First-principles data

V₂MgO₆ in #12
functional: r2SCAN meta-GGA
remark: doubtful: this method may have relaxed the cell to another structure than the given one
static dielectric constant: 11.2

Zn₄BeSTe₄ in #82
functional: PBEsol+D3(BJ)
remark: doubtful: it includes the strain energy of another functional's geometry
formation enthalpy: -0.40 eV per atom

SnAlV₆ in #38
functional: PET-OMat-S (machine-learned potential)
mean atomic volume: 14.7 A^3/atom

RbInSnBr6 in P312
functional: MACE-MPA-0 (machine-learned potential)
C44: 4.31 GPa
ν (Hill average): 0.334
polycrystalline longitudinal elastic wave velocity v_l: 2.103 km/s
isotropic aggregate V_S: 1.049 km/s
Debye temperature from elastic constants: 101.0 K

Hf4IrAu in P4/mmm, +2% uniaxial strain along [001]
functional: PET-OMat-S (machine-learned potential)
remark: without LO-TO splitting
highest optical phonon frequency at Γ: 167 cm-1

Pt₅W in #189, +2% uniaxial strain parallel to [11̄00]
functional: DFT (PBEsol)
N(E) within ~0.2 eV of E_F: 1.075 states/eV per atom
strain energy: 4.962 meV/atom
axial stress under uniaxial loading (tensile positive): 5.091 GPa

AuAgY₂Ca₂Te₆ in #38
functional: HSE06 hybrid DFT
remark: doubtful: it includes the strain energy of another functional's geometry
energy of mixing ΔE_mix (reference states: CaYAgTe₃ and CaYAuTe₃, both in space group Cmcm): -0.440 meV/atom

Rh2In2Sn in P-3m1
functional: r2SCAN+SOC
mean atomic volume: 19.1 A^3/atom